- Fe2MoB4 in Immm, no. 71: LDA net magnetic moment 0.20 μB/atom
- Ga2Zn4O7 in P63/mmc, no. 194: vdW-DF mean electron effective mass 0.21 m_e
- Sn2CuAg5 in Pm, no. 6, +1.12% [001]/[010] shear strain: PBEsol mean distance to the nearest neighbour 2.848 Å, shortest distance from Sn to its first shell of neighbours 2.821 Å, longest distance from Sn to its first shell of neighbours 3.018 Å
- SnSb2Te4, sheet, +1.6% biaxial strain in its plane: PBE ionization energy 5.05 eV
- ordered W0.6Mo0.4 in Fmmm, no. 69: PBE density of states within about 0.2 eV of the Fermi level 0.541 states/eV per atom
- Sc4InN5 in I4/mmm: BLYP formation energy -1.44 eV/atom
- AlInZn3O6 in R3m, no. 160, -1% biaxial strain parallel to (0001): HSEsol calculated smallest direct gap 2.969 eV
- ordered Zr0.5Ti0.5H in Pm, no. 6, -0.75% biaxial strain parallel to (001): PET-MAD-S 1.6 (machine-learned potential) energy relative to the unstrained cell 0.800 meV/atom, mean in-plane stress, positive in tension -1.487 GPa